Computed values

the reaction CH2CH* → CH2* + CH* on Ni-terminated δ-Ni2Si(100) (axes b < a < c) by optB88-vdW//rev-vdW-DF2 (remark: not checked against measurements) -> reaction energy (each species adsorbed separately) 0.81 eV
amorphous SiO<sub>2</sub> surface model (OH coverage = 4.1 nm⁻²), band of the antisymmetric deformation of CH3 bonded to Si (4 modes per cell) at the reacting site after the step O-H* + O-SiMe2(NMe2)* → (O)2SiMe2* + HNMe2 (earlier: SiMe2(NMe2)2 binds at O-H and loses NMe2 as HNMe2), 1.5 nm² cell by rev-vdW-DF2 (remark: such values missed their lab check in r2SCAN+rVV10; one small patch, and a learned potential made the glass; the product may have lower forms) -> harmonic wavenumber (intensity-weighted mean) 1405 cm-1